DFT results

strontium cerium oxide (Pnma, No. 62) was studied in Boltzmann equation in r2SCAN, where its average relative linewidth ⟨Γ/ω⟩ at 600 K from the r2SCAN phonon Boltzmann equation equals 12.20 %.
Ti8O13 (R-3, No. 148) was studied in Boltzmann equation in r2SCAN, where its average relative linewidth ⟨Γ/ω⟩ at 600 K from the r2SCAN phonon Boltzmann equation equals 9.75 %.